Computed values

Crystal	Space group	System	Method	QTAIM charge of the Mo atom with the defect in the -2 charge state [e]	QTAIM charge of the Mo atom with the defect in the -3 charge state [e]
Al7BN8	Cm	interstitial Mo, an ordered alloy	r²SCAN	0.97	0.78